formula & symmetry & functional & nearest neighbours (Pd–Pd) [Å] & nearest neighbours (Pt–Pt) [Å] \\
\hline
Pd2Pt3 & No. 139 & DFT (r2SCAN) & 2.77 & 2.77 \\